Calculated properties

tetragonal ZnSnP2(101)/tetragonal ScPO4(100) interface | r2SCAN+rVV10 with HSE06 band edges | valence band offset (ZnSnP2 relative to ScPO4) 3.63 eV | conduction band offset (ZnSnP2 relative to ScPO4) -1.37 eV
Fm-3m Ag(100) on I41/amd YPO4(100), fit 2 | r2SCAN+rVV10 with HSE06 band edges (remark: this method failed a lab check: a barrier's change between two metals on one substrate) | φ_Bn 3.28 eV | φ_Bp 4.59 eV